Calculated properties

Calculations on a Ge3≡Ge• dangling bond near the SiO₂/Ge(001) interface (0.7 Å into the Ge from interface 1, total charge 0, reaction: Ge• + HCl → Ge-Cl + H) with RPBE (remark: one path at one site in one model; the released atom ends up bonded, not free; an end point may not be fully relaxed; not checked against measurements) yield a FS energy referenced to the separated reactants, neutral dangling bond and gas-phase HCl of 0.97 eV.